{"compound": "low-density amorphous InGaZnO4 (5.24 g/cm³)", "system": "Zn atom (bonded to 4 O; 3.14 Å from the defect) at an O vacancy holding one H (charge -1; as H on metal; the missing O was bonded to 2 In and 2 Zn; nearest metals In at 1.7 Å, Zn at 1.8 Å, In at 2.1 Å, Zn at 2.3 Å and Ga at 3.4 Å)", "method": "LAK on r²SCAN geometries", "remark": "such values missed their lab check; a learned potential made the glass; it may ionize in a larger cell; metals trap two of the electrons, and in HSE06 such forms are almost never as stable as charge +1", "quadrupole coupling C_Q of ⁶⁷Zn [MHz]": -24.0}